- Sc3IrCu [Cmcm, No. 63]: r²SCAN principal EFG component Vzz at the Cu site 0.27 ×10²¹ V/m², η of the EFG at Cu 0.31, magnitude of e²qQ/h at the Cu site 1.42 MHz, position of the highest-frequency peak in the copper NQR spectrum 0.723 MHz
- Sr2Ir3InSn4 [P-4m2, No. 115]: r²SCAN principal EFG component Vzz at the Sr site 3.39 ×10²¹ V/m², η of the EFG at Sr 0.35, magnitude of e²qQ/h at the Sr site 25.0 MHz, position of the highest-frequency peak in the strontium NQR spectrum 4.12 MHz, principal EFG component Vzz at the In site -4.12 ×10²¹ V/m², η of the EFG at In 0.00
- Rh3Pt2Cu [C2/m, No. 12]: r²SCAN principal EFG component Vzz at the Cu site 1.20 ×10²¹ V/m², η of the EFG at Cu 0.88, magnitude of e²qQ/h at the Cu site 6.40 MHz, position of the highest-frequency peak in the copper NQR spectrum 3.59 MHz
- AgCuOTe [P4/nmm]: r²SCAN principal EFG component Vzz at the O site -8.75 ×10²¹ V/m², η of the EFG at O 0.00, magnitude of e²qQ/h at the O site 5.42 MHz, position of the highest-frequency peak in the oxygen NQR spectrum 1.63 MHz, principal EFG component Vzz at the Te site -30.8 ×10²¹ V/m², η of the EFG at Te 0.02
- LuBi2O4Br [P4/mmm, No. 123]: r²SCAN principal EFG component Vzz at the Br site 5.22 ×10²¹ V/m², η of the EFG at Br 0.00, magnitude of e²qQ/h at the Br site 39.0 MHz, position of the highest-frequency peak in the bromine NQR spectrum 19.5 MHz
- ScRu2Al10 [Cmcm, No. 63]: r²SCAN principal EFG component Vzz at the Sc site 1.18 ×10²¹ V/m², η of the EFG at Sc 0.89, magnitude of e²qQ/h at the Sc site 6.26 MHz, position of the highest-frequency peak in the scandium NQR spectrum 1.23 MHz, principal EFG component Vzz at the Ru site -1.65 ×10²¹ V/m², η of the EFG at Ru 0.49
- Mg2AgSn [P4/mmm, No. 123]: r²SCAN principal EFG component Vzz at the Mg site -0.17 ×10²¹ V/m², η of the EFG at Mg 0.35, magnitude of e²qQ/h at the Mg site 0.800 MHz, position of the highest-frequency peak in the magnesium NQR spectrum 0.235 MHz, principal EFG component Vzz at the Ag site 1.43 ×10²¹ V/m², η of the EFG at Ag 0.00
- Ti11Co4Al9 [Cmmm, No. 65]: r²SCAN principal EFG component Vzz at the Co site 6.15 ×10²¹ V/m², η of the EFG at Co 0.09, magnitude of e²qQ/h at the Co site 62.4 MHz, position of the highest-frequency peak in the cobalt NQR spectrum 13.4 MHz
- V3WMn2 [P4/mmm, No. 123]: r²SCAN principal EFG component Vzz at the W site 16.0 ×10²¹ V/m², η of the EFG at W 0.00, principal EFG component Vzz at the Mn site -1.56 ×10²¹ V/m², η of the EFG at Mn 0.00, magnitude of e²qQ/h at the Mn site 12.4 MHz, position of the highest-frequency peak in the manganese NQR spectrum 3.73 MHz
- (C4H6O2N2)(C4H4O4) [P-1]: r²SCAN+rVV10 principal EFG component Vzz at the N site -6.87 ×10²¹ V/m², η of the EFG at N 0.44, magnitude of e²qQ/h at the N site 3.39 MHz, position of the highest-frequency peak in the nitrogen NQR spectrum 2.92 MHz
- RbMoF6 [Immm]: r²SCAN+U principal EFG component Vzz at the Rb site -1.34 ×10²¹ V/m², η of the EFG at Rb 0.29, magnitude of e²qQ/h at the Rb site 4.32 MHz, position of the highest-frequency peak in the rubidium NQR spectrum 2.19 MHz, principal EFG component Vzz at the Mo site 17.5 ×10²¹ V/m², η of the EFG at Mo 0.06
- ScCo4Ga8 [I4/mmm, No. 139]: r²SCAN principal EFG component Vzz at the Sc site 2.67 ×10²¹ V/m², η of the EFG at Sc 0.00, magnitude of e²qQ/h at the Sc site 14.2 MHz, position of the highest-frequency peak in the scandium NQR spectrum 3.04 MHz, principal EFG component Vzz at the Co site 0.65 ×10²¹ V/m², η of the EFG at Co 0.17
- BaPd2BiSb [P2_1/m, No. 11]: r²SCAN+rVV10 principal EFG component Vzz at the Ba site 2.67 ×10²¹ V/m², η of the EFG at Ba 0.02, magnitude of e²qQ/h at the Ba site 15.2 MHz, position of the highest-frequency peak in the barium NQR spectrum 7.61 MHz, principal EFG component Vzz at the Bi site -47.0 ×10²¹ V/m², η of the EFG at Bi 0.08
- K3Mn2O8 [C2/m, No. 12]: r²SCAN+U principal EFG component Vzz at the Mn site 5.35 ×10²¹ V/m², η of the EFG at Mn 0.11, magnitude of e²qQ/h at the Mn site 42.7 MHz, position of the highest-frequency peak in the manganese NQR spectrum 12.8 MHz
- K3LaCe2Se6 [C2/m, No. 12]: r²SCAN+rVV10 principal EFG component Vzz at the La site 4.27 ×10²¹ V/m², η of the EFG at La 0.01, magnitude of e²qQ/h at the La site 21.3 MHz, position of the highest-frequency peak in the lanthanum NQR spectrum 4.55 MHz
- Ni2GaSe2S [Cc, No. 9]: r²SCAN principal EFG component Vzz at the Ga site -2.47 ×10²¹ V/m², η of the EFG at Ga 0.88, magnitude of e²qQ/h at the Ga site 10.2 MHz, position of the highest-frequency peak in the gallium NQR spectrum 5.74 MHz, principal EFG component Vzz at the S site 5.10 ×10²¹ V/m², η of the EFG at S 0.82